HNMe2 adsorbed on TiN(111), with a full layer of O in the places of the next N, and H on one O in three, molecular adsorbate, areal density 1.08 nm⁻² by rev-vdW-DF2 (remark: an idealized termination; at best metastable, as a reacted form is lower in r2SCAN+rVV10) => shortest bond from adsorbate N to surface H 1.32 Å